Calculated properties

PET-OMat-S (machine-learned potential) gives Be2Cd3S4Te (R3m) a minimum optical phonon frequency ω_min at the Γ point (imaginary modes negative) of 31.58 cm⁻¹.